{"compound": "AlCuY", "space_group": "P-62m, No. 189", "method": "LDA", "remark": "doubtful: it includes the strain energy of another functional's geometry", "formation energy [eV per atom]": -0.49}
{"compound": "BiBa4AsO8", "space_group": "Cmmm, No. 65", "method": "PBEsol", "formation energy [eV per atom]": -2.23}
{"compound": "TiMo2CN2", "space_group": "I4mm", "method": "r2SCAN+SOC", "formation energy [eV per atom]": -0.68}
{"compound": "CuInTe2", "space_group": "I-42d", "method": "r2SCAN", "formation energy [eV per atom]": -0.37, "experiment": "formation enthalpy -107.1 kJ/mol"}
{"compound": "GeTa3C3Sn", "space_group": "Amm2, No. 38", "method": "LDA", "formation energy [eV per atom]": 0.40}
{"compound": "B3GaN4", "space_group": "P3m1", "method": "HSE06", "remark": "doubtful: it includes the strain energy of another functional's geometry", "formation energy [eV per atom]": -0.78}
{"compound": "BiZn3ClI2", "space_group": "Pm, No. 6", "method": "HSE06", "formation energy [eV per atom]": -0.57}
{"compound": "ordered Ta1.5Nb0.5Ru", "space_group": "Amm2, No. 38", "method": "RPA@r2SCAN", "formation energy [eV per atom]": -0.30}
{"compound": "SnSc4N2S", "space_group": "P-6m2, No. 187", "method": "vdW-DF2", "formation energy [eV per atom]": -1.60}
{"compound": "CdKSb", "space_group": "P6_3/mmc, No. 194", "method": "PBEsol", "formation energy [eV per atom]": -0.36}
{"compound": "Pb2CGe", "space_group": "Fmm2", "method": "HSE06", "remark": "doubtful: it includes the strain energy of another functional's geometry", "formation energy [eV per atom]": 0.66}
{"compound": "AlB4P4Sb", "space_group": "I-4, No. 82", "method": "PET-OMAD-S (machine-learned potential)", "formation energy [eV per atom]": -0.20}
{"compound": "rock-salt strontium oxide", "space_group": "Fm-3m, No. 225", "method": "LDA", "formation energy [eV per atom]": -3.28, "experiment": "formation enthalpy -592 kJ/mol (298 K)"}
{"compound": "rock-salt AlP", "space_group": "Fm-3m", "method": "HSE06", "remark": "doubtful: it includes the strain energy of another functional's geometry", "formation energy [eV per atom]": -0.37, "experiment": "AlP (F-43m): formation enthalpy -39.8 kcal/mol (298 K)"}
{"compound": "Hf2TiS2Se4", "space_group": "C2, No. 5", "method": "rVV10", "formation energy [eV per atom]": -1.33}
{"compound": "MoW4NbC6", "space_group": "P-6m2, No. 187", "method": "r2SCAN", "formation energy [eV per atom]": -0.23}